DFT results

## Y₂AgAuSe₄ (P6̄m2)
HSE06 results
theoretical VBM–CBM gap: 2.34 eV

## Cs4KI5 (I4/mmm)
r2SCAN + SOC results
energy separation of the spin-split valence bands: 0.00 meV
linear spin-splitting coefficient for holes: 0.00 eV Å
spin-splitting energy ΔE (CB): 0.00 meV
conduction-band spin-splitting coefficient α: 0.00 eV Å

## Na₄(SeO₄)₂·3H₂O (Fdd2)
r2SCAN results
compression modulus: 34 GPa

## HfCuGa₂ (P4/mmm)
r2SCAN results
distance between the nearest copper and gallium atoms: 2.80 angstrom
distance between the nearest hafnium and gallium atoms: 2.80 angstrom

## Sr6AsN2I3 (C2/m)
r2SCAN+rVV10 results
effective hole mass along a direction 7° from the a axis: 4.5 m₀
hole mass along the b-axis: 4.8 m₀
m* of holes at 7° from the normal to (001): 27 m₀

## Y4AuTe2S (P2/m)
r2SCAN+rVV10 results
ε″ (interband, 3 eV): 6.0
ε″ (interband, 5 eV): 7.7

## SrCu₄Bi (F4̄3m)
r2SCAN results
unscreened plasma energy of the conduction electrons: 3.85 eV
energy of the lowest plasmon mode: 11.50 eV
interband threshold energy Eib: 0.67 eV
Q_LSP (−ε′/ε″) at 633 nm: 0.11
opaque-surface solar absorptance α_sol: 41 %
light transmittance τv of a 10 nm layer: 19 %

## K₂PbCl₈ (C2/m)
HSE06 results
theoretical smallest valence-to-conduction band separation at the same k-point: 2.80 eV
bandgap calculated with spin–orbit coupling (SOC): 2.82 eV
theoretical minimum direct band gap with spin-orbit coupling: 2.82 eV